{"compound": "K₃TlBr₄", "space_group": "Pm-3m", "method": "GGA-PBEsol", "εs": 10}
{"compound": "ZnCdP4", "space_group": "Pc", "system": "+1.5% shear strain between [010] and [001]", "method": "r²SCAN", "εs": 10}